With r2SCAN+SOC, we obtain for the neutral N vacancy (site 2 of 4) in V3Mo5N8 [P2/m] (32-atom supercell, referenced to the pure elements) (remark: doubtful: it includes the strain energy of another functional's geometry) a formation energy of 2.3 eV.

Calculations on a neutral P-on-Sb antisite (site 2 of 2) in In2PSb [P1] (36-atom supercell, referenced to the pure elements) with PBEsol yield a formation energy of -0.1 eV.

Calculations on the neutral Al vacancy (site 1 of 5) in Ag3Al5 [P4mm] (Al-rich environment, 32 atoms per supercell) with r2SCAN (remark: doubtful) yield a formation energy of 0.7 eV.

With r2SCAN-L, we obtain for the neutral W vacancy (site 2 of 2) in W2TiMoTe8 [P3m1] (36-atom supercell, referenced to the pure elements) (remark: doubtful: it includes the strain energy of another functional's geometry) a formation energy of 2.9 eV.

Calculations on the neutral Zn vacancy in CaZr2Zn6 [P6/mmm] (27-atom supercell, referenced to the pure elements) with r2SCAN (remark: doubtful: the cell's symmetry or starting geometry may have kept it from a lower structure) yield a formation energy of 1.7 eV.

Calculations on a neutral N interstitial in Zr8N7 [C2/m] (30-atom cell, Zr-rich) with r2SCAN yield a formation energy of 0.6 eV.

With r2SCAN, we obtain for a neutral Si interstitial in NaY3SiS7 [P63] (24-atom supercell, referenced to the pure elements) a formation energy of 3.8 eV.

Calculations on a neutral Ca-on-Mg antisite in Ca3Mg2Cu2P4 [P-3m1] (33-atom cell, from the pure elements) with SevenNet-0 (machine-learned potential) yield a formation energy of 0.0 eV.

With TM, we obtain for a neutral Mg vacancy (site 2 of 7) in Mg14NiSn [Amm2] (32-atom cell, from the pure elements) (remark: doubtful: it includes the strain energy of another functional's geometry) a formation energy of 1.0 eV.

Calculations on the neutral Fe vacancy (site 2 of 3) in Fe5Al2 [R-3m] (Fe-rich environment, 28 atoms per supercell) with PBEsol yield a formation energy of 1.9 eV.

Calculations on the neutral Cl vacancy (site 4 of 6) in SbBrCl3 [P1] (30-atom supercell, referenced to the pure elements) with r2SCAN+D4 yield a formation energy of 1.4 eV.

Calculations on the neutral Al vacancy (next to 1 As and 3 P) in Ga2AlP2As [P3m1] (36-atom supercell, referenced to the pure elements) with rSCAN (remark: doubtful: it includes the strain energy of another functional's geometry) yield a formation energy of 5.1 eV.

With MS-PBEl, we obtain for a neutral Ge interstitial in Ir3PtGe4 [Pm] (32-atom supercell, referenced to the pure elements) (remark: doubtful: it includes the strain energy of another functional's geometry) a formation energy of 2.7 eV.

With PET-OMat-S (machine-learned potential), we obtain for the neutral Ag vacancy (14-fold site) in Sc4ZrAg3 [P4/mmm] (32-atom supercell, referenced to the pure elements) a formation energy of 1.5 eV.

Calculations on the neutral Se vacancy (3-fold site) in SrCuMnSe3 [Cmcm] (36-atom supercell, referenced to the pure elements) with r2SCAN yield a formation energy of 1.0 eV.

Calculations on the neutral Ta vacancy (site 2 of 3) in Ta3Nb3W2C4 [P3m1] (48-atom supercell, referenced to the pure elements) with BEEF-vdW (remark: doubtful: it includes the strain energy of another functional's geometry) yield a formation energy of 4.4 eV.

With r2SCAN, we obtain for a neutral Au-on-In antisite in Sc2Au3In [P-3m1] (36-atom cell, from the pure elements) a formation energy of 0.3 eV.

With N12, we obtain for a neutral O vacancy in SrHOI [C2/m] (32-atom cell, from the pure elements) (remark: doubtful: it includes the strain energy of another functional's geometry) a formation energy of 4.4 eV.

Calculations on a neutral Pd vacancy in V3Pd2 [I4/mmm] (25-atom cell, V-rich) with PBEsol yield a formation energy of 1.6 eV.

Calculations on a neutral N vacancy in Sc3GaN [Pm-3m] (35-atom cell, from the pure elements) with HSE06 (remark: doubtful: it includes the strain energy of another functional's geometry) yield a formation energy of 5.3 eV.

With PBEsol, we obtain for the neutral In vacancy (next to 3 Ca, 6 In and 3 Pd) in CaPdIn4 [P21/m] (24-atom supercell, referenced to the pure elements) a formation energy of 1.6 eV.

With r2SCAN+rVV10, we obtain for a neutral H interstitial defect in MgMnBi2S4Cl2 [C2/m] (30-atom supercell, referenced to the pure elements) (remark: not the ground state; doubtful: it includes the strain energy of another functional's geometry) a formation energy of 1.6 eV.

Calculations on a neutral Ni vacancy (next to 10 Co, 1 Ni and 1 Pd) in Co11Pd3Ni2 [Pm] (32-atom cell, from the pure elements) with MACE-MPA-0 (machine-learned potential) yield a formation energy of 1.7 eV.

With LDA, we obtain for a neutral Mo-on-Te antisite (site 5 of 6) in WMo3Se2Te6 [Cm] (24-atom supercell, referenced to the pure elements) (remark: doubtful: it includes the strain energy of another functional's geometry) a formation energy of 4.2 eV.

With HSE06, we obtain for a neutral N vacancy in CaAsN [P21/m] (48-atom cell, from the pure elements) (remark: doubtful: the cell isn't fully relaxed) a formation energy of 0.5 eV.

Calculations on a neutral Sn interstitial in SnSi2 [P2/m] (24-atom cell, Si-rich) with vdW-DF3-opt1 (remark: doubtful: it includes the strain energy of another functional's geometry) yield a formation energy of 1.7 eV.

Calculations on a neutral Ir-on-Ti antisite (site 1 of 2) in Ti5TaIr2 [P-4m2] (32-atom cell, from the pure elements) with HSE06 (remark: doubtful: it includes the strain energy of another functional's geometry) yield a formation energy of -1.3 eV.

With PET-OMAD-S (machine-learned potential), we obtain for a neutral H interstitial defect in Ru [R-3m] (36-atom supercell, referenced to the pure elements) a formation energy of 0.2 eV.

With LDA, we obtain for the neutral S vacancy (site 1 of 4) in InGa3S4 [R3m] (32-atom supercell, referenced to the pure elements) (remark: doubtful: it includes the strain energy of another functional's geometry) a formation energy of 3.4 eV.

With r2SCAN, we obtain for the neutral W vacancy (next to 1 Ge and 9 Si) in W3GeSi5 [Fmm2] (27-atom supercell, referenced to the pure elements) a formation energy of 3.3 eV.

With PBEsol, we obtain for a neutral O interstitial defect in Ti8GaC4 [I4/m] (26-atom supercell, referenced to the pure elements) a formation energy of -4.3 eV.

With PBEsol, we obtain for a neutral Li interstitial in BaScIrO6 [P312] (27-atom cell, from the pure elements) (remark: doubtful) a formation energy of -3.1 eV.